{"compound": "La5Ge2Bi2", "space_group": "Cmce", "method": "r²SCAN+rVV10", "maximum ρλ over the transport axes [×10⁻¹⁶ Ω m²]": 51.4, "degree of spin polarization of the current [%]": 48}
{"compound": "Nb2Ru5ZnB2", "space_group": "P4/mbm", "method": "DFT-r2SCAN", "maximum ρλ over the transport axes [×10⁻¹⁶ Ω m²]": 30.2}
{"compound": "LaFeAl9", "space_group": "P63/mmc", "method": "DFT-r2SCAN", "maximum ρλ over the transport axes [×10⁻¹⁶ Ω m²]": 19.8}
{"compound": "La2AgSn3", "space_group": "Fmmm", "method": "DFT-r2SCAN", "maximum ρλ over the transport axes [×10⁻¹⁶ Ω m²]": 46.3}
{"compound": "Ca2RhGa7", "space_group": "P-4m2", "method": "DFT-r2SCAN", "maximum ρλ over the transport axes [×10⁻¹⁶ Ω m²]": 35.2}
{"compound": "K3YOs2O9", "space_group": "P-3m1", "method": "DFT-r2SCAN", "maximum ρλ over the transport axes [×10⁻¹⁶ Ω m²]": 167}
{"compound": "SrPtIn2", "space_group": "Cmcm", "method": "DFT-r2SCAN", "maximum ρλ over the transport axes [×10⁻¹⁶ Ω m²]": 26.6}
{"compound": "BaRh2Al3", "space_group": "Cmcm", "method": "DFT-r2SCAN", "maximum ρλ over the transport axes [×10⁻¹⁶ Ω m²]": 25.8}
{"compound": "SrLaCu2", "space_group": "R3m", "method": "r²SCAN+rVV10", "maximum ρλ over the transport axes [×10⁻¹⁶ Ω m²]": 38.7}
{"compound": "Ti2NiIr2CuAl2", "space_group": "P-4m2", "method": "DFT-r2SCAN", "maximum ρλ over the transport axes [×10⁻¹⁶ Ω m²]": 24.7}
{"compound": "La8CoRh5", "space_group": "I-4", "method": "DFT-r2SCAN", "maximum ρλ over the transport axes [×10⁻¹⁶ Ω m²]": 31.2}
{"compound": "Sc2Pd3Au2", "space_group": "C2/m", "method": "DFT-r2SCAN", "maximum ρλ over the transport axes [×10⁻¹⁶ Ω m²]": 24.8}
{"compound": "Y2GaAl2", "space_group": "C2/m", "method": "DFT-r2SCAN", "maximum ρλ over the transport axes [×10⁻¹⁶ Ω m²]": 37.6, "degree of spin polarization of the current [%]": 12}
{"compound": "VMnFe4", "space_group": "P2/c", "method": "DFT-r2SCAN", "maximum ρλ over the transport axes [×10⁻¹⁶ Ω m²]": 21.2, "degree of spin polarization of the current [%]": 52}
{"compound": "VFeAu", "space_group": "I4mm", "method": "DFT-r2SCAN", "maximum ρλ over the transport axes [×10⁻¹⁶ Ω m²]": 22.4, "degree of spin polarization of the current [%]": 36}
{"compound": "YZrAg", "space_group": "Cmcm", "method": "DFT-r2SCAN", "maximum ρλ over the transport axes [×10⁻¹⁶ Ω m²]": 33.0}
{"compound": "Pd8AuSe2", "space_group": "Cm", "method": "DFT-r2SCAN", "maximum ρλ over the transport axes [×10⁻¹⁶ Ω m²]": 20.0}
{"compound": "Zr2TaGa2", "space_group": "P4/mbm", "method": "DFT-r2SCAN", "maximum ρλ over the transport axes [×10⁻¹⁶ Ω m²]": 19.1}
{"compound": "Hf6FePt2", "space_group": "Amm2", "method": "DFT-r2SCAN", "maximum ρλ over the transport axes [×10⁻¹⁶ Ω m²]": 39.6}
{"compound": "ordered Ta0.4Nb0.6", "space_group": "Fmmm", "method": "DFT-r2SCAN", "maximum ρλ over the transport axes [×10⁻¹⁶ Ω m²]": 5.96}
{"compound": "Nb2PdPt", "space_group": "Cmmm", "method": "DFT-r2SCAN", "maximum ρλ over the transport axes [×10⁻¹⁶ Ω m²]": 8.08}
{"compound": "ZrOsSi", "space_group": "Pnma", "method": "DFT-r2SCAN", "maximum ρλ over the transport axes [×10⁻¹⁶ Ω m²]": 155}
{"compound": "FeNi3Pd6", "space_group": "P21/m", "method": "DFT-r2SCAN", "maximum ρλ over the transport axes [×10⁻¹⁶ Ω m²]": 15.3, "degree of spin polarization of the current [%]": 80}
{"compound": "Pd6Sn2As", "space_group": "P-62m", "method": "DFT-r2SCAN", "maximum ρλ over the transport axes [×10⁻¹⁶ Ω m²]": 23.9}